First-principles data

## amorphous Si3N4 with NH2 and NH (rearranged configuration), recoil ejection of Si(NH2) from the surface, COM kick to Si(NH2) along the outward normal, E_recoil = 15.18 eV, 3 Si-N bonds to slab, group's Si at depth 2.25 Å from topmost atom, A_cell = 1.16 nm², T = 0 K, one run
r2SCAN molecular dynamics results
remark: a learned potential made the glass
rise of the Si(NH2) (at 6.63 fs): 0.520 Å
rise of the Si(NH2) (at 14.79 fs): 1.06 Å
rise of the Si(NH2) (at 24.56 fs): 1.51 Å
rise of the Si(NH2) (at 43.01 fs): 2.02 Å
rise of the Si(NH2) (at 70.24 fs): 2.52 Å
rise of the Si(NH2) (at 97.23 fs): 3.02 Å